Formula	Space group	Functional	Lowest optical phonon at the zone centre (negative if imaginary) [cm⁻¹]
C5 Mo2 Ta2 W1	R3m	PET-OMAD-S (machine-learned potential)	40.29